Zr2TiCo3NiSn3 (P3m1) was studied in PBEsol, where its cell volume per atom equals 16.5 Å³/atom.

Within r2SCAN+rVV10, AgTlGe2As4 (I-4) is found to have a cell volume per atom of 25.0 Å³/atom.

Co2Ti3V(PO4)6 (R3) was studied in r2SCAN+U (remark: the magnetic order is undecided), where its total magnetic moment per atom equals 0.08 μB per atom.

Within AFQMC on cohesion (against r2SCAN), CuAu-ordered CuInS₂ (No. 115) is found to have an auxiliary-field quantum Monte Carlo correction to the cohesive energy of 0.03 eV/atom.

Within PBEsol+DMFT at 600 K with a fixed double counting, NiPt₂Cd (No. 123) (double counting: fixed, kelvin: 600) is found to have a DMFT magnetic-ion character of the band-edge states (lesser of the two edge values, 0 if there is no gap or a broad band defines it) of 0.00 %.

Within r2SCAN, ZrTiCrMn₂Ni (No. 8) is found to have a density of 6.69 g cm⁻³, a cohesive energy (E_coh) of 4.33 eV/atom and an electronic DOS g(E_F) of 0.804 per eV per atom.

Within r2SCAN, Sn4C (P-3m1) is found to have an energy above the convex hull of competing phases of 65 meV per atom, a cohesive energy (E_coh) of 4.07 eV/atom and an electronic DOS g(E_F) of 0.12 per eV per atom.

When Cu3Si (phase not stated) is measured, the formation enthalpy is -13.6 kJ/mol. Cu3Si (Pmmn) was studied in r2SCAN, where its E_form equals -0.06 eV/atom.

La₆NbNi (No. 194) was studied in r2SCAN, where its total magnetic moment per atom equals 0.00 μB per atom.

Within r2SCAN+rVV10, HgV2O6 (Pbcn) is found to have an E_form of -2.08 eV/atom.

Ca4Ru3VO14 (C2) was studied in r2SCAN+U, where its E_form equals -2.24 eV/atom.

Within r2SCAN, Ca₃Co₅Al₂Si₅ (No. 44) is found to have a compression modulus of 106 GPa.